a single silicon atom on a suspended single-layer 1H-WS2 membrane with one sulfur atom missing from its upper side was studied in r2SCAN+rVV10 (remark: r2SCAN+rVV10 missed the one such barrier measured; bonds of the sheet break open; the atom probably desorbs more easily than it passes; assumes that the spin changes freely), where its penetration barrier from the landing site, approaching from above equals 4.42 eV and its E_b (from below, from the landing site) equals 2.09 eV.
Within LAK on r2SCAN geometries, a Zn atom (bonded to 4 O; 3.53 Å from the defect) at an O vacancy with one H 2.7 Å away (charge -1; as H on metal; the missing O was bonded to 2 In and 2 Zn; the metals nearest to the vacant site are In at 1.7 Å, Zn at 1.9 Å, In at 2.0 Å, Zn at 2.7 Å and Ga at 3.6 Å) in amorphous indium gallium zinc oxide with an atomic ratio of In:Ga:Zn = 5:1:6 (remark: such values missed their lab check; a learned potential made the glass; it may ionize in a larger cell; metals trap two of the electrons, and in HSE06 such forms are almost never as stable as charge +1; the sign means little, as η is near 1) is found to have a ⁶⁷Zn quadrupole coupling constant (C_Q) of 26.7 MHz.
Within r2SCAN+rVV10, the reaction AlMe3 → AlMe2* + Me* (dissociative adsorption) on bare Cu2O(111) (1.24 nm² cell) (remark: the reference surface relaxed to a lower form; the saddle covers only part of the step; charges from the smooth valence density) is found to have a Bader charge Q_B (reacting O, TS) of -1.10 e, a Bader charge Q_B (reacting Cu, TS) of 0.42 e, a Bader charge Q_B (reacting Al, TS) of 2.34 e and a Bader charge Q_B (reacting C, TS) of -0.38 e.
One Ne atom in GeS2 glass (at one cell's bottleneck, centred 2.39 Å from the nearest atom of the undisturbed glass, closest contact Ne to S 2.75 Å) was studied in PBE0-D3(BJ) on r2SCAN+rVV10 geometries (remark: not checked against measurements; a learned potential made the glass; the barrier is only a lower bound for its path; the top is approximate, as no saddle converged), where its permeation barrier (highest point on the lowest-barrier path through the glass, relative to the free gas) equals 0.30 eV and its energy barrier for diffusion along the easiest path through the glass (highest point minus lowest-energy site) equals 0.34 eV.
Within PBEsol (partly with r2SCAN force constants) + T-matrix, the H interstitial in B4 zinc monoxide (charge +1) (remark: not checked against measurements; the defect's scattering is probably a little low; a charged defect's resonance can depend on the cell's size; rough, as an atom is too loosely held to be harmonic) is found to have a ν_res, lowest resonant scattering frequency of phonons, sharp or broad, from phase shifts of 1.6 THz.
The Mg vacancy neighboring N at the O position in B1 magnesium monoxide (charge +1, spin 1, about Cs symmetry, nucleus: Mg with 6 O at 2.03 to 2.26 Å, 2.81 Å from the atom with the most spin, mean of 2 alike) was studied in DD-PBE0 on HSE06 geometries (remark: the isotropic part lacks core polarization), where its A_iso(²⁵Mg) equals -1.03 MHz and its axial component b of the ²⁵Mg hyperfine tensor (A_∥ = A_iso + 2b) equals -0.27 MHz.
Re on Ga's site in beta-Ga2O3 (space group C2/m) (charge +2, spin 1, on the Ga site with 6 O at a mean 2.00 Å, about C1 symmetry, nucleus: Re with 6 O at 1.88 to 2.05 Å, part of the defect and with the most spin) was studied in r2SCAN on HSE06 geometries, where its local spin population from Voronoi analysis equals 1.467 electrons.
The reaction N-SiH(NH2)2* + NH3 → N-Si(NH2)3* + H2 (co-reactant's ligand exchange; following N-H* + SiH2Cl2 → N-SiH2Cl* + HCl and then N-SiH2Cl* + NH3 → N-SiH2(NH2)* + HCl and then N-SiH2(NH2)* + NH3 → N-SiH(NH2)2* + H2; the grafted Si is bonded to one NH of the surface) on β-Si3N4(0001) with 6.0 NH2 and 6.0 NH per nm² (1.50 nm² cell) was studied in r2SCAN+rVV10, where its calculated electronic gap of the thin slab model with its surface states prior to the reaction step equals 3.86 eV, its calculated energy gap of the thin slab including surface states at the reaction's saddle point equals 3.45 eV and its calculated band gap of the thin slab after the reaction step (surface states included, any gas-phase product removed) equals 3.66 eV.
A surface Ge atom (bonded to 3 Ge, and to Ga of the adsorbate; 0.2 Å below the adsorbate-free surface's top heavy atom; one of 2 alike) beside reacted GaEt3 (split into C4H10Ga (on Ge) and C2H5 (on Ge)) on bare Ge(100), with buckled dimers (p(2×2)) (coverage 0.78 per nm²) was studied in r2SCAN on r2SCAN+rVV10 geometries (remark: other products may be lower), where its ground-state QTAIM charge of Ge equals -0.15 e, its net Bader charge of the core-ionized germanium atom, core-hole charge included equals -0.43 e and its range of initial-state Ge 3d5/2 core-level shifts among like atoms (max − min) equals 0.18 eV.
Atomic P_ads on the (0001) face of elemental ruthenium (space group P63/mmc) (unreconstructed, with the B step (close-packed, with a triangular microfacet), on the vicinal (01-19) surface with terraces 10.5 Å wide on average, between A and B steps in turn, one P per 8.1 Å of step, with P at the step, bonded to 1 Ru of the step's foot, 2 Ru of the terrace and 2 Ru of the step's edge) was studied in DFT (PBEsol), where its height h above the ideal (unrelaxed) step edge equals -0.37 angstrom, its lateral offset from the unrelaxed step edge toward the lower terrace equals 2.08 angstrom and its d_min(P-Ru) equals 2.29 angstrom.
Within HSE06 hybrid DFT, P at the Al position in 2H-aluminium nitride (charge -1, spin 1/2, about Cs symmetry, nucleus: Al with 4 N at 1.87 to 1.90 Å, 6.63 Å from the atom with the most spin, mean of 2 alike) (remark: this charge is never the stable one; rough, as it's sensitive to the k-mesh; the isotropic part lacks core polarization) is found to have a ²⁷Al isotropic hyperfine coupling constant of 6.60 MHz and a ²⁷Al dipolar hyperfine coupling b (A_∥ = a_iso + 2b) of 0.22 MHz.
Within r2SCAN+rVV10 on rev-vdW-DF2 geometries, an ordered monolayer of the alcohol C18H38O (R-OH → RO* + ½ H2, R = octadecyl) on adsorbate-free Co(0001) surface (3.81 molecules per nm², 1 per cell) (remark: not checked against measurements) is found to have an average reaction energy per adsorbate (uncoated surface and gas as reference, negative = favourable) of -2.48 eV and a work function Φ of the uncoated substrate of 5.11 eV.
Within rev-vdW-DF2, breakdown of Hf(HCl)(NH2)Cl2 already adsorbed on Hf/N-terminated HfN(100) into Hf(NH2)Cl2* and HCl* (remark: this method missed its lab check; freeing the products takes more than this barrier; a reactant or product has no intact minimum; further bonds break past the saddle) is found to have a forward activation barrier from the adsorbed reactant of 0.24 eV.
Within HSE06 on r2SCAN geometries, Sb_Zn-doped MgZnO2 (Pmc21) at 6.25% site fraction, 1.3×10²¹ Sb/cm³ (ordered alloy, periodic array of neutral dopants, at the undoped r2SCAN lattice, site symmetry m, no spin-orbit coupling) (remark: this method missed its lab check; another form is close in energy, and other methods may prefer it) is found to have a calculated change in the gap between the host-like VBM and CBM on doping of 0.225 eV.
the reaction SiCl3OCH3* → SiCl2OCH3* + Cl* on Si-terminated ZrSi2(021) (axes c < a < b) was studied in harmonic transition-state theory on r2SCAN+rVV10//rev-vdW-DF2 (remark: the same calculation in rev-vdW-DF2 missed its lab check on barriers; the saddle is mainly another motion than the bond's breaking), where its log10 of the reverse rate constant in s⁻¹ at 300 °C, per site at unit coverages equals -7.2 and its log10 of the reaction probability per gas-surface collision at 300 °C equals -4.0.
Within LAK on r2SCAN geometries, an O atom (bonded to 2 Ga and 1 Zn; 1.70 Å from the defect) at interstitial H (charge -1; as a hydroxyl; nearest metals Ga at 2.3 Å, Zn at 2.5 Å, Ga at 2.7 Å, Zn at 2.8 Å and Ga at 2.9 Å) in amorphous gallium zinc oxide with an atomic Ga:Zn ratio of 2:1 (remark: such values missed their lab check; a learned potential made the glass; metals trap two of the electrons) is found to have a ¹⁷O quadrupolar coupling constant C_Q of 3.94 MHz.
cleavage of CH4* into CH3* and H* on Rh(211) with 7.5 CH3 per nm² preadsorbed (1.07 nm² cell) was studied in harmonic transition-state theory on optB88-vdW//rev-vdW-DF2 (remark: the same calculation in rev-vdW-DF2 missed its lab check on clean surfaces' barriers), where its base-10 logarithm of the forward reaction rate constant in s⁻¹ at 200 °C equals -4.1, its base-10 logarithm of the forward reaction rate constant in s⁻¹ at 300 °C equals -1.8, its base-10 logarithm of the forward reaction rate constant in s⁻¹ at 400 °C equals -0.1, its log10 of the reverse rate constant in s⁻¹ at 300 °C, per site at unit coverages equals 10.3 and its log10 of the reactive uptake coefficient at 300 °C, excluding site blocking by the layer equals -12.9.
the gas-phase ion-pair formation e⁻ + SeH(NEt2) → SeH⁻ + NEt2⁺ (rearranged) + e⁻ was studied in B2GP-PLYP-D3(BJ)//ωB97X-D3(BJ) (remark: not checked against measurements), where its thermodynamic threshold energy at 0 K equals 4.99 eV.
Within HSE06 on r2SCAN geometries, an O atom (neighbours Zn at 1.99 Å (which has 4 O), Zn at 2.02 Å (3 O), In at 2.08 Å (4 O), Zn at 2.20 Å (4 O); 2.52 Å from the defect) at an O vacancy holding one H (charge +1; as H on metal; the missing O was bonded to 1 In and 3 Zn; nearest metals Zn at 1.7 Å, In at 1.9 Å, Zn at 2.2 Å, Zn at 2.7 Å and In at 3.3 Å) in amorphous indium zinc oxide with an atomic In:Zn ratio of 1:2 (remark: such values missed their lab check; a learned potential made the glass) is found to have a ¹⁷O quadrupolar coupling constant C_Q of -2.20 MHz and an EFG tensor asymmetry of 0.68.
a short-circuited ZrN(111)/HfO2(001)/ZrN(111) capacitor with a polar Pca2_1 film and N-terminated electrodes (8 cation planes thick, rock-salt ZrN strained to fit the film, abrupt single-domain model, polarization counted from cubic fluorite) was studied in PBEsol on r2SCAN+rVV10 geometries (remark: the same calculation in r2SCAN+rVV10 missed its lab check; the electrode is strained by up to 6.9%; an electrode reconstructed; includes any change in the interface's bonding), where its n-type Schottky barrier for P away from the electrode relative to P toward it equals -1.43 eV.
Within r2SCAN meta-GGA, an O atom (bonded to 4 In and 1 Zn; to 3 In and 1 Zn without the defect; 2.93 Å from the defect) at interstitial H (charge -1; as H on metal; nearest metals In at 1.8 Å, In at 1.9 Å, In at 3.0 Å, In at 3.4 Å and Zn at 3.7 Å) in amorphous indium zinc oxide with an atomic In:Zn ratio of 2:1 (remark: such values missed their lab check; a learned potential made the glass; usually not the lowest form at this charge; includes a lasting rearrangement of the glass) is found to have a ¹⁷O quadrupolar coupling constant C_Q of 2.67 MHz and an EFG tensor asymmetry of 0.40.
the transition state of the gas-phase ligand exchange WH2Cp2 + AlI3 → WHCp2I + AlHI2 (singlet path) was studied in ωB97X-D3(BJ), where its forming Al–H bond length equals 1.59 angstrom and its Mayer's bond order for the nascent aluminum-hydrogen bond equals 0.69.
Within r2SCAN+rVV10, the band of the bend of OH bonded to two Al (mixed with the Si-O stretch of O bonded to two Al and Si; the higher in wavenumber of 2 such; 7 modes per cell) at the reacting site before the step O-SiMe3* + ZnEt2 → O-ZnEt* + SiMe3Et (earlier: SiMe3(NMe2) binds at O-H and loses NMe2 as HNMe2) on hydroxylated α-Al2O3(0001) (15.3 bridging OH/nm²) (1.4 nm² cell) is found to have a band composition (share of the assigned motion) of 76 %.
the reaction Ir(C2H4)2(acac)* → Ir(C2H4)2* + acac* on Ir(111) precovered with 7.4 Si per nm² (1.61 nm² cell, acac: acetylacetonate) was studied in harmonic transition-state theory on optB88-vdW//rev-vdW-DF2 (remark: the same calculation in rev-vdW-DF2 missed its lab check on clean surfaces' barriers; may be too fast, as any rise to the separated fragments isn't counted), where its base-10 logarithm of the forward reaction rate constant in s⁻¹ at 200 °C equals 9.2, its base-10 logarithm of the forward reaction rate constant in s⁻¹ at 300 °C equals 9.8, its base-10 logarithm of the forward reaction rate constant in s⁻¹ at 400 °C equals 10.2 and its log10 of the reaction probability per gas-surface collision at 300 °C equals 0.0.
Si on Sn's site in free-standing monolayer SnO was studied in rev-vdW-DF2 (remark: the same atoms are lower as another defect; an unsure charge correction; such values missed their lab check), where its (-1/-2) CTL above the VBM equals 3.33 eV, its (-1/-2) CTL below the CBM equals -0.28 eV and its vacuum-aligned ε(-1/-2) equals -2.26 eV.
Within HSE06//r2SCAN+rVV10, HBr-covered rutile GeO2(110) (8.4 HBr/nm², initially bare) (1.07 nm² cell) (remark: a rebuilt layer, which a real surface needn't reach; sensitive to the slab's thickness) is found to have a ΔV_vac relative to the unmodified surface, referenced to the bulk-like potential in the slab interior of -1.55 eV.
Ti on Si's site next to a vacancy of C in 4H-SiC (space group P63mc) (4H polytype, charge -2, on the C site with 4 Si at 1.88 to 1.90 Å and the Si site with 4 C at 1.88 to 1.89 Å, atom: C with 3 Si at 1.85 to 1.86 Å and 1 Ti at 2.19 Å, 2.2 Å from the defect) was studied in r2SCAN ΔSCF (remark: such values missed their lab check), where its C 1s binding energy shift with respect to the corresponding site in the pristine bulk equals -1.40 eV, its ΔE_B(C 1s) relative to the perfect-crystal C site average equals -1.37 eV, its C 1s initial-state CLS vs. the equivalent site in defect-free bulk equals -1.21 eV and its core-hole screening component of the carbon 1s XPS chemical shift vs. the same crystallographic site in the defect-free crystal equals -0.19 eV.
aqueous [Ge(H3SiO4)2(OH)4]²⁻ (octahedral, singlet, ligand bound by 2 O, protonated at O ×6; ligand, in any protonation state: silicate) was studied in ωB97M-V/SMD//B3LYP-D4 with 12 explicit outer waters, where its combined IAO charge of all outer-sphere H2O molecules equals -0.36 e.
an excess chlorine atom in a-Ti42Si8N50 (mean over cells, most stable site half filled in equilibrium with ideal Cl2 gas) was studied in RPBE on rescaled r2SCAN geometries (remark: not checked against measurements; a most stable site has a host atom moved to another place, and a lower one may have been missed; the glass itself settled at a site, which makes this unsure; a site's energy may be too low, if the glass itself settled; a learned potential made the glass), where its log₁₀[p_gas(25 °C)/bar] equals -35.1, its log₁₀[p_gas(100 °C)/bar] equals -26.2 and its log₁₀[p_gas(400 °C)/bar] equals -10.5.
Ag on Hf's site in monoclinic HfO2 (space group P21/c) (charge 0, spin 1/2, about C1 symmetry, nucleus: Hf with 7 O at 2.04 to 2.25 Å, 3.48 Å from the atom with the most spin) was studied in HSE06 hybrid DFT (remark: the isotropic part lacks core polarization), where its A_iso(¹⁷⁷Hf) equals -5.49 MHz and its ¹⁷⁷Hf dipolar HFC A_dip (A∥ = A_iso + 2A_dip) equals 0.34 MHz.
gallium on the arsenic site near the interface of Al2O3 on cation-terminated In0.5Ga0.5As(001) (8.0 Å into the In0.5Ga0.5As from interface 1, the upper cation-terminated (001) face of In0.5Ga0.5As against Al2O3, at a site bonded to 2 Ga + 2 In) was studied in HISS (remark: one site in one model; one charge is only metastable; the same calculation in HSE06 missed its lab check), where its E(+2/+1) − E_V, with E_V of In0.5Ga0.5As equals -0.31 eV and its E(-1/-2) − E_V, with E_V of In0.5Ga0.5As equals 0.94 eV.
Within HSE06-D3(BJ)//r2SCAN+rVV10 with a ωB97M-V cluster correction, the reaction Si-H* + Sn(iPr)(NMe2)3 → Si-Sn(iPr)(NMe2)2* + HNMe2 (ligand exchange on a hydrogen-ended surface) on H-saturated Si(100)-2×1 (two H per dimer, one on each Si) (1.18 nm² cell) (remark: not checked against measurements; includes a rearrangement after desorption) is found to have a ΔE_des (gaseous product) of -0.46 eV.